1. V2OBr2 [No. 70]: r2SCAN+U magnetic moment 0.00 Bohr magnetons per atom
2. AuAg3S2 [No. 166]: r2SCAN+rVV10 magnetic moment 0.00 Bohr magnetons per atom